1. CsRbS₄ [I4̄2d]: r2SCAN+rVV10 mass density 2.88 g/cc, decomposition energy (negative if stable) 33 meV atom⁻¹, cohesion energy 3.15 eV/atom
2. RhTi₄Se₈ [P3̄m1]: r²SCAN incompressibility 66 GPa
3. MgMnCr₅Te₈ [C2/m]: r²SCAN G-modulus 26 GPa, elastic modulus 68 GPa
4. CaAl₁₂Si₄O₂₇ (112̄2) surface [P3̄]: r2SCAN+rVV10 CBM depth below vacuum (semi-local functional) 1.69 eV, VBM depth below vacuum (semi-local functional) 8.14 eV